Calculated properties

r2SCAN with spin–orbit coupling gives hole-type charge carriers in monoclinic ordered ZnSnAs1.5P0.5 (C2) (remark: The undoped crystal's own electrons and holes change the coefficient by 10 μV/K or more up to 10¹⁸ per cm³ at 600 K and up to 10¹⁹ at 900 K, and the second set's often at heavier doping and lower temperature too. Those values hang on the gap, and on giving electrons and holes the same relaxation time. r2SCAN usually makes a gap too narrow. HSE06 gives these bands a gap of 0.95 eV) a peak thermoelectric power factor per relaxation time at 300 K of 9.3 ×10¹⁰ W/(m K² s), a peak thermoelectric power factor per relaxation time at 600 K of 33 ×10¹⁰ W/(m K² s) and a peak thermoelectric power factor per relaxation time at 900 K of 63 ×10¹⁰ W/(m K² s).